Computed values

orthorhombic BSb2Ti5Zr [Amm2]; DFT-PBEsol; calculated electronic band gap: 0.00 eV
monoclinic GaInSSe [Cm]; r²SCAN+D3(BJ); calculated electronic band gap: 1.55 eV
lizardite-1T (H4Mg3O9Si2); HSE06+D3; calculated electronic band gap: 6.29 eV
Cd2GeSiP4 [I-4]; DD-RSH-CAM; calculated electronic band gap: 2.00 eV
orthorhombic AuIn2Yb [Cmcm]; DFT-HSE06; calculated electronic band gap: 0.00 eV
Mg4Pt2AgPd5 [C2/m]; DFT-HSE06; calculated electronic band gap: 0.00 eV
trigonal C2S2Ti3Zr [P3m1], (11-20)-oriented surface, 8.1 Å thick layer; DFT (LDA); calculated electronic band gap: 0.00 eV
HfZrO4 [I41/a]; M06-SX; calculated electronic band gap: 6.66 eV
Ag2HgSI2 [Cmc21]; PBEsol+D3(BJ); calculated electronic band gap: 1.21 eV
triclinic Cd2Cu4SeSi2Te7 [P1]; DFT-r2SCAN; calculated electronic band gap: 0.00 eV
tetragonal Pt2ScZn [P4/mmm], (1 1 0)-oriented surface, 4.7 Å thick layer; DFT-PBEsol; calculated electronic band gap: 0.00 eV
monoclinic IrMg2Zn2 [C2/c], (0 0 1)-oriented surface, 6.6 Å thick layer; DFT-HSE06; calculated electronic band gap: 0.00 eV
orthorhombic Br2CuLi4N [Immm]; DFT-HSE06; calculated electronic band gap: 2.42 eV
tetragonal Ag8Sb [I4/mmm]; DFT-r2SCAN; calculated electronic band gap: 0.00 eV
tetragonal AgAl2CuSe4 [I-42m]; r²SCAN+D3(BJ); calculated electronic band gap: 1.10 eV
tetragonal Al3RhRu2 [P4/mmm], (1 1 0)-oriented surface, 6.3 Å thick layer; HISS+SOC; calculated electronic band gap: 0.00 eV
rhombohedral CsLaSTe [R3m]; HISS; calculated electronic band gap: 2.54 eV
tetragonal CCoEr [P42/mmc]; DFT-HSE06; calculated electronic band gap: 0.00 eV
monoclinic Se2Te [C2], nanosheet, N = 2 layers; rVV10; calculated electronic band gap: 1.03 eV
hexagonal Ga2RuSc3Zn3 [P-62m]; r²SCAN+SOC; calculated electronic band gap: 0.00 eV
orthorhombic AgCu3 [Imma], (0 0 1)-oriented surface, 22.1 Å thick layer; HSE12s; calculated electronic band gap: 0.00 eV
rhombohedral La2ScY [R3m]; DFT-HSE06; calculated electronic band gap: 0.00 eV
Ca2CrNbO6 [P21/c], (010) surface, 5.5 Å film; HSE12 (remark: not the ground state); calculated electronic band gap: 3.99 eV
trigonal CsF6LiZr [P312], (11-20)-oriented surface, 5.5 Å thick layer; DFT-HSE06; calculated electronic band gap: 8.88 eV
triclinic silver(II) trifluoromethanesulfonate [P-1], nanosheet, 1-layer-thick film; HSE06+D3(BJ); calculated electronic band gap: 0.00 eV
orthorhombic GaIn3P3Sb [Amm2]; DFT-r2SCAN; calculated electronic band gap: 0.54 eV
trigonal Cd3STe2 [P3m1], (11-20)-oriented surface, 8.9 Å thick layer; DFT-HSE06; calculated electronic band gap: 2.20 eV
tetragonal AlFe2 [I41/amd], (0 0 1)-oriented surface, 16.7 Å thick layer; DFT-HSE06; calculated electronic band gap: 0.00 eV
Na2LiCoH6 [P-3m1], (11-20) surface, 7.5 Å film; DFT-HSE06; calculated electronic band gap: 3.72 eV
triclinic Fe5Pt [P-1]; DFT-HSE06; calculated electronic band gap: 0.00 eV
AuCu2Zn [I-4m2], (100) surface, 9.4 Å film; DFT-HSE06; calculated electronic band gap: 0.00 eV
IrRhAl4, (010) film, about 7 Å thick (on the ordered crystal's own axes), with Pt for the outermost Al; DFT-HSE06; calculated electronic band gap: 0.00 eV